First-principles data

RuNi3Al4 (space group P4/mmm), (110) surface, 10.4 Å film by HISS => work function 4.9 eV
CaRuNiSi2 (space group I-4m2) by MACE-MPA-0 (machine-learned potential) => formation energy -0.7 eV per atom
TaTe$_{4}$Cl (space group #15) by rev-vdW-DF2 => density 6.878 g/cm³, mean distance to the nearest neighbour 2.849 Å, lattice constant a 8.671 Å, lattice constant b 13.01 Å, lattice constant c 6.680 Å, β of the conventional cell 111.3 °
Rh$_{4}$CoNi$_{5}$ intermetallic (space group #12), (100) face, film thickness 6.4 Å by DFT (PBEsol) => computed band gap 0.0 eV
Al$_{4}$P$_{2}$AsSb (space group #156) by DFT (PBEsol) => formation energy -0.4 eV per atom
Ta$_{4}$Nb$_{5}$ intermetallic (space group #164), (10$\bar{1}$0) face, film thickness 12.0 Å by DFT (r2SCAN) => mean distance to the nearest neighbour 2.720 Å, distance between the film's outermost nuclei 10.52 Å, shortest distance between two atoms 2.550 Å
BaZn$_{2}$AsSb (space group #129) by DFT-LDA => bulk modulus 61 GPa
BaSr$_{4}$Zn intermetallic (space group #123), indium substituting for zinc (InZn), site fraction 1/4 by DFT (PBEsol) => density of states within about 0.4 eV of the Fermi level 1.226 states/eV per atom
Ta$_{2}$Nb$_{2}$MoP$_{5}$ (tantalum niobium molybdenum phosphide) (space group #187), lead substituting for tantalum (PbTa), site fraction 1/6 by DFT (PBEsol) => substitution energy 5.4 eV
SrCo$_{2}$PAs (space group #107), (100) face, film thickness 5.7 Å by rMS-RPBEl => density of states within about 0.2 eV of the Fermi level 0.540 states/eV per atom, spin polarisation near the Fermi level -43.70 %, largest spin moment on one atom 0.853 μB
Zr5NbCN5 (space group P4/mmm), neutral Nb-on-Zr antisite (next to 1 C and 5 N), 48-atom cell, from the pure elements by optB88-vdW (remark: doubtful: it includes the strain energy of another functional's geometry) => formation energy 1.5 eV
Sr4Sb2N, (100) film, about 10 Å thick (on the ordered crystal's own axes) by DFT (PBEsol) => lattice constant a 5.023 Å, lattice constant b 16.82 Å, mean distance to the nearest neighbour 2.798 Å, height between the outermost atoms 7.887 Å
Ti$_{3}$Ir$_{2}$Ga$_{3}$ intermetallic (space group #189), neutral antisite titanium on the iridium sublattice (TiIr), 24 atoms per supercell by DFT (r2SCAN) => mean outward shift of the defect site's first shell of neighbours 0.008 Å, largest shift of a host atom 0.048 Å
Y$_{5}$Cu$_{4}$Ga intermetallic (space group #123) by hybrid DFT (HSE06) => computed band gap 0.0 eV
SnSi$_{4}$ (tin silicide) (space group #15), arsenic substituting for silicon (AsSi) (site 2 of 4), site fraction 1/24 by DFT-LDA (remark: doubtful: it includes the strain energy of another functional's geometry) => substitution energy 0.1 eV
Al5NP4 (space group I-4), neutral P vacancy, 30-atom cell by TPSS => net spin moment of the cell 1 μB, largest spin moment on one atom 0.058 μB